{"compound": "intermetallic Ir3Rh(0001) surface", "space_group": "P6_3/mmc", "system": "4.4 Å thick film", "method": "WC", "N(E) within ~0.2 eV of EF [states/eV per atom]": 1.494}
{"compound": "intermetallic Ta2W9Mo", "system": "(10-10) slab, approximately 8 Å thick, {211} in cubic notation, with niobium replacing the outermost tungsten", "method": "HSE12s", "remark": "doubtful", "N(E) within ~0.2 eV of EF [states/eV per atom]": 0.581}
{"compound": "CaPdNiP2", "system": "(100) film, about 8 Å thick", "method": "vdW-DF2", "N(E) within ~0.2 eV of EF [states/eV per atom]": 0.432}
{"compound": "intermetallic Nb5Sn(100) surface", "space_group": "Cmmm", "system": "4.6 Å thick film", "method": "DFT-PBEsol", "N(E) within ~0.2 eV of EF [states/eV per atom]": 0.904}
{"compound": "barium gold zinc silicide BaAuZn2Si", "space_group": "I4mm", "method": "r2SCAN+SOC", "N(E) within ~0.2 eV of EF [states/eV per atom]": 0.355}
{"compound": "intermetallic Nb3Cr(110) surface", "space_group": "Fm-3m", "system": "6.7 Å thick film", "method": "SOGGA", "remark": "doubtful", "N(E) within ~0.2 eV of EF [states/eV per atom]": 1.283}
{"compound": "Sc4PS4(110) surface", "space_group": "I4/m", "system": "5.8 Å thick film", "method": "DFT (r2SCAN)", "N(E) within ~0.2 eV of EF [states/eV per atom]": 0.605}
{"compound": "Rh2InSn", "space_group": "I4/mmm", "system": "(100) surface, 4.4 Å film", "method": "rev-vdW-DF2", "N(E) within ~0.2 eV of EF [states/eV per atom]": 0.927}
{"compound": "barium magnesium germanide BaMg2Ge2", "space_group": "I4/mmm", "system": "(100) slab, 4.6 Å thick film", "method": "r2SCAN+SOC", "N(E) within ~0.2 eV of EF [states/eV per atom]": 0.301}
{"compound": "RuGeSi(001) surface", "space_group": "P4/nmm", "system": "5.4 Å thick film", "method": "DFT (LDA)", "N(E) within ~0.2 eV of EF [states/eV per atom]": 0.512}
{"compound": "intermetallic Ti2TaSn(110) surface", "space_group": "P4/mmm", "system": "7.2 Å thick film", "method": "DFT-PBEsol", "N(E) within ~0.2 eV of EF [states/eV per atom]": 1.017}
{"compound": "hafnium telluride HfTe", "space_group": "P4/nmm", "system": "two-dimensional structure, 2 ML", "method": "rVV10", "N(E) within ~0.2 eV of EF [states/eV per atom]": 0.776}
{"compound": "intermetallic SrCaAg", "space_group": "C2/m", "method": "DFT-PBEsol", "N(E) within ~0.2 eV of EF [states/eV per atom]": 0.710}
{"compound": "intermetallic Ti4VIr3(100) surface", "space_group": "I4/mmm", "system": "6.5 Å thick film", "method": "DFT (r2SCAN)", "N(E) within ~0.2 eV of EF [states/eV per atom]": 0.576, "spin polarization around the Fermi energy [%]": -1.69, "largest on-site spin moment [μ_B]": 2.600}
{"compound": "nickel indium telluride Ni2InTe", "space_group": "Pbcm", "system": "(010) slab, 10.2 Å thick film", "method": "HSE12", "N(E) within ~0.2 eV of EF [states/eV per atom]": 0.413}
{"compound": "intermetallic ScGa(100) surface", "space_group": "Cmcm", "system": "7.9 Å thick film", "method": "DFT-PBEsol", "N(E) within ~0.2 eV of EF [states/eV per atom]": 1.109}
{"compound": "intermetallic IrRh4", "space_group": "R-3m", "method": "DFT-PBEsol", "N(E) within ~0.2 eV of EF [states/eV per atom]": 1.209, "Voigt–Reuss–Hill shear modulus [GPa]": 188.0, "VRH Young's modulus [GPa]": 470.3, "C11 [GPa]": 594.3, "C12 [GPa]": 191.6, "C13 [GPa]": 162.4}
{"compound": "barium calcium iron nitride BaCaFeN2", "space_group": "C2/m", "system": "(010) slab, 4.9 Å thick film", "method": "DFT (r2SCAN)", "remark": "not the ground state", "N(E) within ~0.2 eV of EF [states/eV per atom]": 0.148, "spin polarization around the Fermi energy [%]": 97.57, "largest on-site spin moment [μ_B]": 2.117}
{"compound": "intermetallic V2Co2Zn(101) surface", "space_group": "P4/mbm", "system": "9.9 Å thick film", "method": "DFT-PBEsol", "N(E) within ~0.2 eV of EF [states/eV per atom]": 1.071}
{"compound": "intermetallic Ti2Fe(110) surface", "space_group": "I4/mmm", "system": "10.4 Å thick film", "method": "DFT (LDA)", "N(E) within ~0.2 eV of EF [states/eV per atom]": 0.957}
{"compound": "Sc5Si2Te2", "system": "(001) slab, film thickness ~11 Å, plane indexed on the ordered lattice", "method": "DFT-PBEsol", "N(E) within ~0.2 eV of EF [states/eV per atom]": 1.028}
{"compound": "intermetallic W2IrPt(110) surface", "space_group": "P4/mmm", "system": "9.6 Å thick film", "method": "hybrid DFT (HSE06)", "remark": "doubtful", "N(E) within ~0.2 eV of EF [states/eV per atom]": 0.572}
{"compound": "MgSc2O", "space_group": "R3m", "system": "(11-20) surface, 9.6 Å film", "method": "r2SCAN+D3(BJ)", "N(E) within ~0.2 eV of EF [states/eV per atom]": 0.878}
{"compound": "Zr2Ta3Ir", "space_group": "P63/mmc", "system": "(10-10) surface, 14.3 Å film", "method": "TASK", "N(E) within ~0.2 eV of EF [states/eV per atom]": 0.797}